Compound & Case & Functional & Remark & Computed band gap (counting any defect levels) [eV] \\
\hline
vacancy-compensated Y-doped Pca2₁ HfO2, Y on 18.8% of cation sites and vacancies on 4.69% of O sites & fully relaxed, single Hf26Y6O61 SQS & HSE06 hybrid DFT & not checked against measurements; the polar phase is strongly distorted & 5.6 \\
Be-substituted wurtzite ZnO (8.33% cation-site substitution) & (0001) layer biaxially strained by -2%, one Zn44Be4O48 quasirandom cell, no configurational averaging & DFT-LDA & the same calculation in HSE06 missed its lab check & 1.1 \\